Calculated properties

With LDA on r²SCAN+rVV10 geometries, we obtain for a freestanding ZrO2 membrane with (010) faces and 4 cation layers, derived from the polar oIII polymorph (Pca2_1) (polar axis ∥ c, double-sided H2O adsorption at 2 per 27 Å² per face) (remark: not checked against measurements) an energy of the parent bulk crystal relative to the bulk monoclinic (P21/c) phase of 40.1 meV per cation.

With PBEsol on r²SCAN+rVV10 geometries, we obtain for a freestanding HfO2 membrane with (101) faces and 8 cation layers, derived from the polar oIII polymorph (Pca2_1) (polar axis c, with 1 × (O²⁻ added on the positive face and O²⁻ taken off on the negative face) per 36 Å² cell) (remark: not checked against measurements) an energy of the parent bulk crystal relative to the bulk monoclinic (P21/c) phase of 60.0 meV per cation and a ΔE_vac (P+ surface minus P− surface) of 1.21 eV.

With r²SCAN+rVV10, we obtain for a free-standing (011) film of 8 cation layers cut from polar orthorhombic (Pca21) Hf0.5Zr0.5O2 (polar axis c, Hf and Zr in alternate planes, with 5 H2O taken up on each face per 37 Å² cell) (remark: not checked against measurements) an energy of the parent bulk crystal relative to the bulk monoclinic (P21/c) phase of 38.7 meV per cation.